- Zr5Ti3N8 [P2/m], neutral Ti vacancy (site 1 of 3), 32-atom cell: DFT (PBEsol) N(E) within ~0.4 eV of EF 0.312 states/eV per atom
- Hf4Nb2TiC7 [Imm2], Ta substituting for Nb (site 1 of 2), 1 in 4: HISS N(E) within ~0.4 eV of EF 0.172 states/eV per atom